DFT results

| Formula | Space group | System | Theory | Remark | Result |
|---|---|---|---|---|---|
| dicobalt germanide (Co₂Ge) | Pnma | at 300 K | r2SCAN meta-GGA | metallic, and in good metals electrons carry most of the heat; the lattice part leaves out scattering by electrons, so may be too high | phononic part of the thermal conductivity 4.3 W/mK; lattice thermal conductivity without isotope scattering 4.3 W/mK; κL at 100 nm grain size 3.5 W/mK; thermal diffusivity of the lattice 1.3 mm²/s; constant-volume volumetric heat capacity ρc_v 3.37 MJ/(m³ K); heat-capacity-weighted anharmonic phonon linewidth as a percentage of frequency 2.0 |
| CaNiRuO₆ | C2 | at 300 K | r2SCAN+U | - | a-axis phonon thermal conductivity κph 6.5 W/mK; phonon thermal conductivity along b 5.4 W/mK; phonon thermal conductivity parallel to c 3.1 W/mK |
| AgGa₅Se₄S₄ | P4̄2m | at 600 K | r2SCAN meta-GGA | - | phononic part of the thermal conductivity 1.4 W/mK; lattice thermal conductivity without isotope scattering 1.4 W/mK; κL at 100 nm grain size 1.1 W/mK; thermal diffusivity of the lattice 0.80 mm²/s; constant-volume volumetric heat capacity ρc_v 1.73 MJ/(m³ K); heat-capacity-weighted anharmonic phonon linewidth as a percentage of frequency 3.7 |
| NiAs₂O₆ | P3̄1m | at 600 K | r2SCAN+U | - | a-axis phonon thermal conductivity κph 12 W/mK; phonon thermal conductivity along b 12 W/mK; phonon thermal conductivity parallel to c 7.0 W/mK |
| WTeSe | P3̄m1 | at 600 K | r2SCAN+rVV10 | - | phononic part of the thermal conductivity 12 W/mK; lattice thermal conductivity without isotope scattering 13 W/mK; κL at 100 nm grain size 7.3 W/mK; thermal diffusivity of the lattice 7.0 mm²/s; constant-volume volumetric heat capacity ρc_v 1.77 MJ/(m³ K); heat-capacity-weighted anharmonic phonon linewidth as a percentage of frequency 0.61 |
| orthorhombic bismuth triborate | - | at 600 K | r2SCAN meta-GGA | - | a-axis phonon thermal conductivity κph 2.7 W/mK; phonon thermal conductivity along b 2.9 W/mK; phonon thermal conductivity parallel to c 4.2 W/mK |
| NiSn(BO₃)₂ | R3̄ | at 300 K | r2SCAN+U | - | a-axis phonon thermal conductivity κph 18 W/mK; phonon thermal conductivity along b 18 W/mK; phonon thermal conductivity parallel to c 15 W/mK |
| NiSeS | P2₁3 | at 600 K | r2SCAN meta-GGA | - | phononic part of the thermal conductivity 3.6 W/mK; lattice thermal conductivity without isotope scattering 3.7 W/mK; κL at 100 nm grain size 2.8 W/mK; thermal diffusivity of the lattice 1.5 mm²/s; constant-volume volumetric heat capacity ρc_v 2.41 MJ/(m³ K); heat-capacity-weighted anharmonic phonon linewidth as a percentage of frequency 2.4 |